Calculated properties

Crystal	Symmetry	System	Functional	Remark	ΔE<sub>f</sub> [eV]
BaLa<sub>3</sub>Ag<sub>4</sub>	P4/mmm, No. 123	neutral lanthanum-on-barium antisite defect, 32-atom cell, from the pure elements	GGA-PBEsol	-	-0.26
Al<sub>8</sub>NP<sub>7</sub>	P-4m2, No. 115	neutral oxygen at an interstitial site, 64-atom cell, from the pure elements	HSE06	doubtful: it includes the strain energy of another functional's geometry	-1.98
InAu2Sb	Pm	neutral In-on-Au antisite (next to 2 Au, 2 In and 4 Sb), 32-atom cell, from the pure elements	HSE06	doubtful: it includes the strain energy of another functional's geometry	0.11
Sn4SiGe3	Pmm2	neutral Sn vacancy (site 4 of 4), 32-atom cell, from the pure elements	revTPSS	doubtful: it includes the strain energy of another functional's geometry	0.41
Ti<sub>3</sub>CuZn<sub>2</sub>	P4/mmm, No. 123	neutral hydrogen at an interstitial site, 24-atom cell, from the pure elements	MACE-MPA-0 (machine-learned potential)	-	-0.49
NbWMo<sub>6</sub>	P4/mmm, No. 123	neutral molybdenum-on-niobium antisite defect, 32-atom cell, from the pure elements	GGA-PBEsol	-	0.40
AuCu<sub>2</sub>	P6<sub>3</sub>/mmc, No. 194	neutral copper vacancy (12-fold site), 36-atom cell, Cu-rich	BEEF-vdW	doubtful: it includes the strain energy of another functional's geometry	0.06
RbScTl<sub>2</sub>I<sub>6</sub>	R3, No. 146	neutral rubidium-on-thallium antisite defect (site 1 of 2), 30-atom cell, from the pure elements	GGA-PBEsol	-	-1.81
GaAl<sub>5</sub>N<sub>6</sub>	Amm2, No. 38	neutral nitrogen vacancy (site 5 of 6), 48-atom cell, from the pure elements	PET-OMat-S (machine-learned potential)	-	4.18
In<sub>6</sub>GaP<sub>4</sub>As<sub>3</sub>	Cm, No. 8	neutral lithium at an interstitial site, 28-atom cell, from the pure elements	HSE06	doubtful: it includes the strain energy of another functional's geometry	0.26
In<sub>6</sub>As<sub>5</sub>Sb	P-1, No. 2	neutral lithium at an interstitial site, 24-atom cell, from the pure elements	HSE06	doubtful: it includes the strain energy of another functional's geometry	-0.74
TaW<sub>5</sub>Mo<sub>6</sub>	Immm, No. 71	neutral tungsten-on-molybdenum antisite defect (next to 2 Ta and 6 W), 24-atom cell, from the pure elements	HSE06	doubtful: it includes the strain energy of another functional's geometry	0.08